isolated rhenium adatom on an unsupported 2H-WSe2 monolayer; dielectric-dependent range-separated hybrid r2SCAN; charge state with the lowest formation energy at midgap EF: 0.00 e; most positive stable charge state: 1 e; lowest stable charge state: -1 e
Ti_S in free-standing monolayer 1T-HfS2; r2SCAN+rVV10 (remark: a further charge may be stable); charge state with the lowest formation energy at midgap EF: 1 e
adsorbed Ni atom on free-standing monolayer 2H-WS2 under 2% biaxial compressive strain; r2SCAN+rVV10; charge state with the lowest formation energy at midgap EF: 0.00 e
H interstitial within a freestanding 1T-PtS2 monolayer; HSE06; charge state with the lowest formation energy at midgap EF: 0.00 e; most positive stable charge state: 1 e; lowest stable charge state: -1 e
Cr adatom defect on a suspended 1T-PtSe2 monolayer; rev-vdW-DF2; charge state with the lowest formation energy at midgap EF: 0.00 e
F_ad on the Se-terminated surface of free-standing monolayer WSSe (Janus 2H); r2SCAN+rVV10; charge state with the lowest formation energy at midgap EF: -1 e
alpha-quartz GeO2, phosphorus substituting for oxygen (PO), with the pure elements as reservoirs; rev-vdW-DF2 with HSE06 band edges (remark: an unsure finite-size correction; not checked against measurements); ground-state defect charge for EF − EV = Eg/2: 3 e
an adatom of F on free-standing monolayer 2H-WTe2; r2SCAN+rVV10; charge state with the lowest formation energy at midgap EF: -1 e
Re on Mo's site beside O on Se's site in free-standing monolayer 2H-MoSe2; dielectric-dependent range-separated hybrid r2SCAN (remark: a charge is only barely stable); charge state with the lowest formation energy at midgap EF: 1 e; most positive stable charge state: 1 e; lowest stable charge state: -1 e
OH on S's site in free-standing monolayer PdS2 (pentagonal); r2SCAN+rVV10; charge state with the lowest formation energy at midgap EF: 0.00 e